Calculated properties

nitrogen vacancy (V_N) in the vicinity of the Al2SiO5/GaN(0001) interface, 6.1 Å into GaN from interface 2, N-face GaN (000-1) / Al2SiO5, 4-fold Ga coordination | r²SCAN (remark: one site in one model; shallow levels aren't counted) | stable charge with the Fermi level at the VBM of GaN: 3 e | stable charge with the Fermi level at the CBM of GaN: 1 e
interstitial O in the near-interface region of the Al2O3/GaN(0001) system, 5.9 Å into the GaN from interface 1, the Ga face, (0001), of GaN against Al2O3, bonded to 4 Ga at charge +2, bonded to 3 Ga + 1 N at charge 0 | r²SCAN (remark: one site in one model; shallow levels aren't counted; includes a wider rearrangement of the stack; the defect moves or rebonds away from this site) | stable charge with the Fermi level at the VBM of GaN: 2 e | stable charge with the Fermi level at the CBM of GaN: 0.00 e
N vacancy near the interface of Si3N4 on the polar faces of GaN, amorphous Si3N4 on GaN(0001) (Ga face), interface no. 1, 1.2 Å from the interface into the Si3N4 | TASK (remark: one site in one model; shallow levels aren't counted) | stable charge with the Fermi level at the VBM of GaN: 3 e | stable charge with the Fermi level at the CBM of GaN: -1 e
Si on Ga's site near the interface of SiO2 on the polar faces of GaN, 3.3 Å into the GaN from interface 1, the Ga face, (0001), of GaN against SiO2, at a site bonded to 4 N | TASK (remark: one site in one model; shallow levels aren't counted) | stable charge with the Fermi level at the VBM of GaN: 1 e | stable charge with the Fermi level at the CBM of GaN: 0.00 e
interstitial H in the near-interface region of the HfO2/GaN(0001) system, Ga-face (0001) GaN against a-HfO2, interface 1, 1.3 Å into the amorphous side, neighbours 1 O (charge +1) or 2 Hf (charge -1) | HISS (remark: one site in one model; shallow levels aren't counted; includes a wider rearrangement of the stack) | stable charge with the Fermi level at the VBM of GaN: 1 e | stable charge with the Fermi level at the CBM of GaN: -1 e